Calculated properties

crystal	system	functional	remark	calculated bandgap energy [eV]
8-formula-unit SrTiO3 perovskite supercell with 4 Zr substituted for Ti	one quasi-random cell, stress-free, space group Cc	r2SCAN+rVV10	not checked against measurements	3.01
a 5-layer stack of MoS2 in AbA CaC BcB CaC AbA stacking	sites lettered from the bottom, anions in capitals	HSE06 on r2SCAN+rVV10 geometries	not checked against measurements	1.49